{"formula": "Tl4InBr5(110)", "sg": "I4/m, No. 87", "case": "7.3 Å thick film", "xc": "vdW-DF2", "remark": "doubtful: it includes the strain energy of another functional's geometry", "surface energy [J/m²]": 0.2}
{"formula": "Ta4Ru", "sg": "I4/m", "case": "(100) surface, 3.6 Å film", "xc": "HSE", "remark": "doubtful: it includes the strain energy of another functional's geometry", "surface energy [J/m²]": 3.1}
{"formula": "Hf3RhCo2(101)", "sg": "P4/mmm, No. 123", "case": "11.9 Å thick film", "xc": "r²SCAN", "surface energy [J/m²]": 2.4}
{"formula": "MgV4GaC2", "sg": "P-6m2", "case": "(11-20) surface, 5.8 Å film", "xc": "r2SCAN+D3(BJ)-ATM", "surface energy [J/m²]": 2.9}
{"formula": "Ca3Bi2Sb(10-10)", "sg": "P6_3/mcm, No. 193", "case": "14.3 Å thick film", "xc": "GGA-PBEsol", "remark": "doubtful", "surface energy [J/m²]": 0.6}
{"formula": "Ba2YS3(010)", "sg": "C2/m, No. 12", "case": "18.9 Å thick film", "xc": "r2SCAN+rVV10+SOC", "remark": "doubtful: it includes the strain energy of another functional's geometry", "surface energy [J/m²]": 1.1}
{"formula": "alpha-ThCl4(100)", "case": "6.4 Å thick film", "xc": "r²SCAN", "remark": "doubtful: the cells may differ in a second way, such as a distortion that only some of them made, so their differences needn't come from the stated change", "surface energy [J/m²]": 0.1}
{"formula": "Rh5Cu(110)", "sg": "P4/mmm, No. 123", "case": "7.6 Å thick film", "xc": "rev-vdW-DF2", "remark": "doubtful: it includes the strain energy of another functional's geometry", "surface energy [J/m²]": 2.7}
{"formula": "La3In2Ge(10-10)", "sg": "P-3m1, No. 164", "case": "4.7 Å thick film", "xc": "GGA-PBEsol", "surface energy [J/m²]": 1.0}
{"formula": "RbLiRuF6(11-20)", "sg": "P312, No. 149", "case": "7.9 Å thick film", "xc": "SevenNet-0 (machine-learned potential)", "surface energy [J/m²]": 0.6}
{"formula": "RuCo2Ni2Al5(110)", "sg": "P4mm, No. 99", "case": "6.2 Å thick film", "xc": "GGA-PBEsol", "surface energy [J/m²]": 2.1}
{"formula": "AgZnGaS3(010)", "sg": "Cm, No. 8", "case": "3.8 Å thick film", "xc": "DFT-LDA", "remark": "doubtful: it includes the strain energy of another functional's geometry", "surface energy [J/m²]": 0.5}
{"formula": "CaAuAl(100)", "sg": "P4/nmm, No. 129", "case": "19.3 Å thick film", "xc": "PET-OMAD-S (machine-learned potential)", "surface energy [J/m²]": 0.9}
{"formula": "AgCuAl4(11-20)", "sg": "P3m1, No. 156", "case": "8.5 Å thick film", "xc": "HSE", "remark": "doubtful: it includes the strain energy of another functional's geometry", "surface energy [J/m²]": 1.0}
{"formula": "Pt5Ge(110)", "sg": "C2/m, No. 12", "case": "8.9 Å thick film", "xc": "BEEF-vdW", "remark": "doubtful: it includes the strain energy of another functional's geometry", "surface energy [J/m²]": 1.3}
{"formula": "CaMgLa2", "sg": "P4/mmm", "case": "(110) surface, 14.1 Å film", "xc": "HSE", "remark": "doubtful: it includes the strain energy of another functional's geometry", "surface energy [J/m²]": 0.7}
{"formula": "ZnSe(010)", "sg": "Pmmn, No. 59", "case": "6.1 Å thick film", "xc": "mBEEF", "remark": "doubtful: it includes the strain energy of another functional's geometry", "surface energy [J/m²]": 0.2, "lab value": "ZnSe (F-43m): surface energy 0.6 J/m² ((110) face, fracture energy, fracture experiments)"}
{"formula": "ordered Mg0.75Zn0.25O(100)", "sg": "Imm2, No. 44", "case": "3.5 Å thick film", "xc": "PBEsol+D3(BJ)+U", "remark": "doubtful: it includes the strain energy of another functional's geometry", "surface energy [J/m²]": 1.5}
{"formula": "NbW4Mo(110)", "sg": "Amm2, No. 38", "case": "7.8 Å thick film", "xc": "PET-OMat-S (machine-learned potential)", "surface energy [J/m²]": 3.3}
{"formula": "BaTiO3(001)", "sg": "C2/m, No. 12", "case": "12.1 Å thick film", "xc": "HISS+SOC", "remark": "doubtful: it includes the strain energy of another functional's geometry", "surface energy [J/m²]": 0.7}
{"formula": "CsCuS(100)", "sg": "Cmcm, No. 63", "case": "5.3 Å thick film", "xc": "GGA-PBEsol", "surface energy [J/m²]": 0.2}
{"formula": "La2SnO(100)", "sg": "P4/nmm, No. 129", "case": "9.4 Å thick film", "xc": "r²SCAN", "surface energy [J/m²]": 1.0}
{"formula": "Fe3Ga2", "sg": "R-3m", "case": "(10-11) surface, 13.5 Å film", "xc": "r²SCAN", "remark": "doubtful: it includes the strain energy of another functional's geometry", "surface energy [J/m²]": 1.6}
{"formula": "Ca2YAu2AgIn3(010)", "sg": "Amm2, No. 38", "case": "6.8 Å thick film", "xc": "AM05", "remark": "doubtful: it includes the strain energy of another functional's geometry", "surface energy [J/m²]": 1.1}